Simulation summary

| crystal | space group | system | functional | remark | defect formation enthalpy ΔH_f [eV] |
|---|---|---|---|---|---|
| In7GaAs5Sb3 | R3m | neutral As interstitial, 48-atom cell, from the pure elements | r²SCAN+D4 | doubtful: it includes the strain energy of another functional's geometry | 2.40 |
| Cd6HgS5Se2 | R3m, No. 160 | neutral cadmium vacancy (site 6 of 6), 42-atom cell, from the pure elements | DFT (PBEsol) | - | 3.87 |